Compound & Case & Functional & Remark & FS segregation energy with the solute staying at the site exposed by cleavage, substitutional site in bulk Cu as zero (negative = bound) [eV] \\
\hline
In at the fcc Cu Σ9 (221)[1-10] symmetric tilt GB & one solute atom per 0.77 nm² & r2SCAN meta-GGA & not checked against measurements & -1.19 \\